DFT results

crystal	symmetry	case	observed	method	remark	result
PtSTe	No. 187	-	-	PBE+D3(BJ)	-	electronic density of states near the Fermi level (within about 0.2 eV) 0.566 states/eV per atom
Ge$_3$N$_8$Si$_3$	No. 159	-	-	r2SCAN	-	m$_h$* (harmonic average over directions) 1.398 m0
Cu$_7$InO$_4$	No. 10	under uniaxial strain of -1% in the [001] direction	-	MACE-MPA-0 (machine-learned potential)	-	strain energy E$_s$ 0.133 meV per atom; uniaxial tensile stress (negative in compression) -0.298 GPa
GeN$_2$OSi	No. 4	(001)-plane biaxial strain: -1.2%	-	PBE	-	average volume per atom 12.9 Å3/atom
AlAs$_2$Ga$_5$P$_4$	No. 156	under uniaxial strain of +1.6% in the [11$\bar{2}$0] direction	-	PET-OMat-S (machine-learned potential)	-	strain energy E$_s$ 1.833 meV per atom; uniaxial tensile stress (negative in compression) 1.612 GPa
Hg$_5$Se$_4$Te	No. 119	-	-	r2SCAN	-	average volume per atom 30.8 Å3/atom
PtNi5	P2/m	-	-	LDA	-	net spin moment 0.59 Bohr magnetons per atom
CuMn$_2$NiSb$_2$	No. 160	-	-	PBEsol	-	electronic density of states near the Fermi level (within about 0.2 eV) 0.376 states/eV per atom; spin polarization around the Fermi energy -1.10 %; maximum local spin moment 3.760 μB
BaO$_4$Sn$_3$	No. 8	at 2 GPa	-	rev-vdW-DF2	-	effective mass of electrons 0.42 m0
Hg$_4$SSe$_3$	No. 8	-	-	PBE	-	crystallographic density D$_x$ 7.441 g/cm3; average nearest-neighbor distance 2.661 Å; cell length a 16.23 Å; unit-cell parameter b 4.388 Å; cell length c 7.594 Å; interaxial angle β in the conventional cell 117.9 degrees
Ge$_5$Si$_9$	No. 160	(0001)-plane biaxial strain: -4.5%	-	PBEsol	-	strain energy E$_s$ 57.61 meV per atom; average in-plane stress (σ$_{xx}$ + σ$_{yy}$)/2 (tensile > 0) -10.19 GPa
KNO$_3$ (potassium nitrate)	No. 155	-	-	HSE06@PBE	-	calculated energy band gap 5.20 eV
calcite-type iron borate	-	-	a = 4.626, c = 14.496 Å (calcite structure), density = 4.28 g/cm³ (trigonal, 298 K, X-ray density)	PBEsol	-	cell length a 4.615 Å; cell length c 14.37 Å; crystallographic density D$_x$ 4.311 g/cm3; average nearest-neighbor distance 1.509 Å
N$_3$Ti$_2$Zr	No. 164	P3m1 chemical order, 33% hetero-pairs	-	PET-OMat-S (machine-learned potential)	-	relative energy taking the P$\bar{3}$m1 atomic ordering with 33% unlike-species pairs as zero 0.000 meV per atom
NiSnV$_4$	No. 124	-	-	PBE	-	formation energy per atom 0.20 eV per atom
As$_3$Ga$_2$In	No. 44	-	-	LDA	-	average volume per atom 24.2 Å3/atom
AsCa$_3$Sb	No. 25	(001) plane strained biaxially by +2%, remaining dimensions unchanged	-	PBE	doubtful	static relative permittivity 11.8
Ni2GeSi	P21	-	-	rev-vdW-DF2	doubtful: it includes the strain energy of another functional's geometry	formation energy per atom -0.27 eV per atom
HfTi3O8	C2/m	-0.75% uniaxial strain along [001]	-	PBE	-	calculated smallest valence-to-conduction band gap at the same k-point 1.939 eV
C$_2$NbTa	No. 156	-	-	RPBE	doubtful: it includes the strain energy of another functional's geometry	formation energy per atom -0.64 eV per atom
NaSbO3	Pm-3m	-	-	LDA	-	wavenumber of the lowest-lying optical phonon at the Brillouin zone centre (negative if imaginary) 58.99 cm^-1
Cd$_2$SSe	No. 156	-	-	PBEsol	-	formation energy per atom -0.60 eV per atom
Cd$_3$Cl$_{18}$Pb$_2$Si	-	sheet	-	HSE06@PBE	-	IP 8.68 eV
Mn$_3$TeO$_6$ (manganese orthotellurate)	No. 148	-	-	PBEsol	not the ground state	net spin moment 1.50 Bohr magnetons per atom